Compound; Symmetry; Case; Functional; Electronic permittivity, as AMSET was given it
wurtzstannite copper cadmium germanium sulfide; -; -; perturbation theory (r2SCAN); 7.9
corundum-type In2O3; R-3c; -; perturbation theory (r2SCAN); 4.5
LiAlSi; F-43m; -; perturbation theory (r2SCAN); 13.3
KSb2Se4; No. 2; -; perturbation theory (r2SCAN); 9.7
defect chalcopyrite zinc indium selenide; -; -; perturbation theory (r2SCAN); 6.9
Al2SnTe; I-42d; -; perturbation theory (r2SCAN); 11.4
RhTe6Cl3; No. 167; -; perturbation theory (r2SCAN); 9.1
zinc blende beryllium polonide; No. 216; temperature: 600, bands: hse06, carriers: holes, doping: 19; perturbation theory (r2SCAN); 8.4
BaZnCl4; No. 52; -; perturbation theory (r2SCAN); 2.9
MgAl2SiN4; I-42m; -; perturbation theory (r2SCAN); 4.2
Mg2SbN3; C2/m; temperature: 600, bands: hse06, carriers: holes, doping: 19; perturbation theory (r2SCAN); 5.7
CaPo; Fm-3m; temperature: 300, bands: hse06, carriers: holes, doping: 19; perturbation theory (r2SCAN); 6.8
ZnAl2Se2S2; No. 5; -; perturbation theory (r2SCAN); 5.2
chalcopyrite GaAs0.5P0.5; -; -; perturbation theory (r2SCAN); 10.3
Bi2MgTe4; No. 166; -; perturbation theory (r2SCAN); 15.9
wurtzite MgTe; P63mc; -; perturbation theory (r2SCAN); 5.0